Formula & System & Functional & Remark & Result \\
\hline
a-HfO$_{2}$ (6.7 OH/nm²) & inhibitor layer of dichlorodimethylsilane (bound by SiMe2Cl2 + H* → SiC2H6Cl* + HCl), 1.19 nm² supercell & HSE06-D3(BJ)//r2SCAN+rVV10 & r2SCAN+rVV10 missed its lab check on layers' densities and losses; one patch of a glass that a learned potential made & mean reaction energy of the molecules added between 0 and 0.8 per nm² -0.73 eV \\
clean Cu(111) & inhibitor layer of dichlorodimethylsilane (bound by SiMe2Cl2 → SiC2H6Cl* + Cl*), 1.48 nm² supercell & RPBE//r2SCAN+rVV10 & r2SCAN+rVV10 missed its lab check on layers' densities and losses; this layer may not form & mean reaction energy of the molecules added between 0 and 0.7 per nm² 0.66 eV \\
bare NiAl(110) & inhibitor layer of butanethiol (bound by BuSH → C4H9S* + ½ H2), 0.92 nm² cell & optB88-vdW//r2SCAN+rVV10 & r2SCAN+rVV10 missed its lab check on layers' densities and losses & mean reaction energy of the molecules added between 0 and 1.1 per nm² -1.29 eV \\
clean distorted cubic-phase TaN(100) & inhibitor layer of butylphosphonic acid (bound by BuPO3H2 → PC4H10O3* + ½ H2), 1.54 nm² supercell & rev-vdW-DF2//r2SCAN+rVV10 & r2SCAN+rVV10 missed its lab check on layers' densities and losses; its electronic state is in doubt; r2SCAN+rVV10's magnetism here may be an artefact & mean reaction energy of the molecules added between 0 and 0.6 per nm² -3.64 eV \\